Computed values

[GAM] CdHgZn2TeSe3 [Pm]: E_f = -0.33 eV per atom